| crystal | symmetry | case | theory | remark | γ_surf [J m⁻²] |
|---|---|---|---|---|---|
| Zr₄AlC₂Sb | P6̄m2, no. 187 | (112̄0) slab, 8.3 Å film | r2SCAN meta-GGA | - | 1.76 |
| HfMoGe | Pnma | (100) surface, 13.9 Å film | rMS-RPBEl | doubtful: it includes the strain energy of another functional's geometry | 2.76 |
| Hf₃Ti₃Ge₂Si | P6̄2m, no. 189 | (101̄0) slab, 12.1 Å film | optB88-vdW | doubtful: it includes the strain energy of another functional's geometry | 2.30 |
| intermetallic Nb₈Au | I4/mmm, no. 139 | (100) slab, 9.7 Å film | r2SCAN+SOC | doubtful: it includes the strain energy of another functional's geometry | 2.94 |
| SrSbO₂Cl | Cmcm, no. 63 | (100) slab, 11.3 Å film | vdW-DF2 | doubtful: it includes the strain energy of another functional's geometry | 0.92 |
| intermetallic Nb₅Mo₄ | I4/mmm, no. 139 | (110) slab, 13.6 Å film | DFT (PBEsol) | - | 2.71 |
| rubidium telluride Rb₂Te₅ | C2/m, no. 12 | (110) slab, 20.2 Å film | MACE-MPA-0 (machine-learned potential) | - | 0.12 |
| intermetallic YNi₄ZnSn₂ | R3̄m, no. 166 | (112̄0) slab, 10.5 Å film | DFT-LDA | doubtful: it includes the strain energy of another functional's geometry | 1.75 |
| Cr4Al | I4/m | (110) surface, 9.0 Å film | PET-OMat-S (machine-learned potential) | - | 3.28 |
| Hf2RuSi2 | C2/m | (010) surface, 8.0 Å film | HSE06 hybrid DFT | doubtful: it includes the strain energy of another functional's geometry | 2.69 |
| L10 PdCd | - | (110) slab, 4.2 Å film | DFT (PBEsol) | - | 1.22 |
| Sr3Al2Sn2 | Immm | (100) surface, 4.5 Å film | DFT (PBEsol) | - | 0.82 |
| intermetallic PtCu | Pmc2₁, no. 26 | (110) slab, 4.5 Å film | r2SCAN meta-GGA | - | 1.68 |
| Ca2Mg3Y | P4/mmm | (110) surface, 5.4 Å film | DFT (PBEsol) | - | 0.73 |
| YbH₂O₂Cl | P2₁/m, no. 11 | (010) slab, 5.3 Å film | HSE06 hybrid DFT | doubtful: it includes the strain energy of another functional's geometry | 0.50 |
| Li2O | P42/mnm | (101) surface, 10.0 Å film | r2SCAN meta-GGA | - | 0.92 |